Simulation summary

orthorhombic Ca2 O3 Ta1 (Immm, no. 71) by DFT (PBEsol) -> density of states within about 0.2 eV of the Fermi level 0.389 states/eV per atom
orthorhombic Cu1 S2 Sr1 (Cmcm, no. 63) by r2SCAN meta-GGA -> density of states within about 0.2 eV of the Fermi level 0.143 states/eV per atom
ReAl (Pm-3m) by LAK -> density of states within about 0.2 eV of the Fermi level 1.021 states/eV per atom, mean Fermi velocity 5.690 10⁵ m/s
Mn3FePt4 (P4/mmm) by HSE06 hybrid DFT (remark: not the ground state) -> density of states within about 0.2 eV of the Fermi level 0.247 states/eV per atom, spin polarisation near the Fermi level -27.46 %, largest spin moment on one atom 4.285 μB
Mn6FeInO2 (Fm-3m) by DFT (PBEsol) -> density of states within about 0.2 eV of the Fermi level 0.676 states/eV per atom, spin polarisation near the Fermi level -25.19 %, largest spin moment on one atom 2.884 μB
Rb2CsRuF6 (Fm-3m) by MN15-L (remark: doubtful: the average over energy may be far from the value at the Fermi level itself, and can even change the other way) -> density of states within about 0.2 eV of the Fermi level 0.814 states/eV per atom
rhombohedral Fe2 Sb3 (R$\bar{3}$c, no. 167), (0001)-plane biaxial strain: +1.5% by rVV10 -> density of states within about 0.2 eV of the Fermi level 0.883 states/eV per atom, spin polarisation near the Fermi level -19.50 %, largest spin moment on one atom 0.802 μB
tetragonal Al4 Co5 (I4/mmm, no. 139), (001)-plane biaxial strain: -3% by DFT (PBEsol) -> density of states within about 0.2 eV of the Fermi level 1.132 states/eV per atom, spin polarisation near the Fermi level -44.54 %, largest spin moment on one atom 0.753 μB, magnetocrystalline anisotropy (positive for an easy axis) -0.012 meV/atom, magnetocrystalline anisotropy per volume (positive for an easy axis) -0.173 MJ/m³, orbital moment of the most magnetic element 0.038 μB
tetragonal Co4 In3 Mg1 (P4/mmm, no. 123) by PBEsol+SOC -> density of states within about 0.2 eV of the Fermi level 0.591 states/eV per atom
tetragonal Au2 Cd2 Sc1 Y1 (P4/mmm, no. 123), (110)-plane biaxial strain: +3% by DFT (PBEsol) -> density of states within about 0.2 eV of the Fermi level 0.503 states/eV per atom, energy relative to the unstrained cell 19.18 meV/atom, mean in-plane stress, positive in tension 4.771 GPa
monoclinic As1 Ga1 P3 Sb3 (Pm, no. 6) by PBEsol+SOC -> density of states within about 0.2 eV of the Fermi level 0.283 states/eV per atom
L12 TiAl$_3$ (Pm$\bar{3}$m, no. 221), -2% strain applied along the [110] axis by GW (G0W0 from PBE) -> density of states within about 0.2 eV of the Fermi level 0.605 states/eV per atom, mean Fermi velocity 5.251 10⁵ m/s
rhombohedral Hf2 Mn3 Ta1 (R$\bar{3}$m, no. 166) by r2SCAN+SOC -> density of states within about 0.2 eV of the Fermi level 0.718 states/eV per atom, largest spin moment on one atom 2.359 μB, largest orbital moment on one atom, in size 0.064 μB
L10 TiIr, under uniaxial strain of -2.4% in the [001] direction, other dimensions fixed by DFT-LDA -> density of states within about 0.2 eV of the Fermi level 0.996 states/eV per atom, mean Fermi velocity 4.222 10⁵ m/s
trigonal Co1 Ni1 P4 W2 (P$\bar{3}$m1, no. 164), at a pressure of 4.5 GPa by LAK -> density of states within about 0.2 eV of the Fermi level 0.295 states/eV per atom
NiAs-type BeTe, at a pressure of 10 GPa by DFT-LDA -> density of states within about 0.2 eV of the Fermi level 0.159 states/eV per atom, mean Fermi velocity 5.979 10⁵ m/s
Zr4NbCN4 (R3m) by DFT (PBEsol) (remark: doubtful: the k-mesh, or the interpolation on it, may be too coarse) -> density of states within about 0.2 eV of the Fermi level 0.319 states/eV per atom
orthorhombic In1 La2 Te1 (Pmmm, no. 47) by DFT (PBEsol) -> density of states within about 0.2 eV of the Fermi level 0.675 states/eV per atom, mean Fermi velocity 3.590 10⁵ m/s, energy relative to the Cmcm structure 90.54 meV/atom
tetragonal Cu3 Rh1 Sc4 (P4/mmm, no. 123) by PBEsol+SOC -> density of states within about 0.2 eV of the Fermi level 0.758 states/eV per atom
MgLa2CrO6 (R-3), +1.6% biaxial strain in the (0001) plane, other dimensions held by r2SCAN meta-GGA -> density of states within about 0.2 eV of the Fermi level 0.520 states/eV per atom, spin polarisation near the Fermi level 100 %, largest spin moment on one atom 2.068 μB, energy relative to the unstrained cell 7.153 meV/atom, mean in-plane stress, positive in tension 6.201 GPa
monoclinic ordered Hf$_{0.5}$Ti$_{0.5}$Te$_2$ (P2/m, no. 10) by r2SCAN+rVV10 -> density of states within about 0.2 eV of the Fermi level 0.306 states/eV per atom
LaTi2FeN (P4/mmm), at 3 GPa by DFT (PBEsol) -> density of states within about 0.2 eV of the Fermi level 1.090 states/eV per atom, spin polarisation near the Fermi level 3.38 %, largest spin moment on one atom 1.802 μB
tetragonal Ba2 O4 Ta1 (I4/mmm, no. 139), -1.6% strain applied along the [001] axis by HSE06 hybrid DFT -> density of states within about 0.2 eV of the Fermi level 0.249 states/eV per atom, energy relative to the unstrained cell 2.229 meV/atom, uniaxial stress, positive in tension -2.489 GPa
tetragonal Ag1 Ca2 Pd3 Sn4 (P$\bar{4}$m2, no. 115), using the Ca$_2$Pd$_3$AgGa$_4$ cell parameters by LAK (remark: doubtful: the k-mesh, or the interpolation on it, may be too coarse) -> density of states within about 0.2 eV of the Fermi level 0.389 states/eV per atom
rhombohedral Al4 Ni1 Ru2 (R$\bar{3}$m, no. 166) by vdW-DF3-opt1 -> density of states within about 0.2 eV of the Fermi level 0.459 states/eV per atom
tetragonal Ni4 Pd3 Pt1 (I4/mmm, no. 139), (001)-plane biaxial strain: -1.5% by TM -> density of states within about 0.2 eV of the Fermi level 1.306 states/eV per atom, spin polarisation near the Fermi level -72.30 %, largest spin moment on one atom 0.801 μB
MnFe3 (P2/m) by r2SCAN meta-GGA -> density of states within about 0.2 eV of the Fermi level 0.657 states/eV per atom, mean Fermi velocity 3.410 10⁵ m/s, spin polarisation near the Fermi level 41.07 %, largest spin moment on one atom 2.405 μB
monoclinic Al1 Cu1 Ti2 (P2$_1$/m, no. 11), +1.2% strain applied along the [100] axis by r2SCAN meta-GGA -> density of states within about 0.2 eV of the Fermi level 0.699 states/eV per atom, energy relative to the unstrained cell 0.894 meV/atom, uniaxial stress, positive in tension 1.463 GPa
TiCo4Al3 (I4/mmm), at 6 GPa by MGGAC -> density of states within about 0.2 eV of the Fermi level 0.477 states/eV per atom, spin polarisation near the Fermi level 67.24 %, largest spin moment on one atom 0.551 μB
trigonal Cr4 Mo2 V3 (P$\bar{3}$m1, no. 164), at a pressure of 15 GPa by DFT (PBEsol) -> density of states within about 0.2 eV of the Fermi level 0.543 states/eV per atom
trigonal Cu1 Ru2 Ti3 (P$\bar{3}$m1, no. 164) by LAK -> density of states within about 0.2 eV of the Fermi level 0.543 states/eV per atom
orthorhombic B1 C1 Mo2 Ta1 (Pmc2$_1$, no. 26) by DFT (PBEsol) -> density of states within about 0.2 eV of the Fermi level 0.519 states/eV per atom, shear modulus (Hill average) 122.3 GPa, Young's modulus (Hill average) 323.2 GPa, Poisson's ratio (Hill average) 0.321, longitudinal speed of sound in a polycrystal 6.359 km/s, transverse speed of sound in a polycrystal 3.263 km/s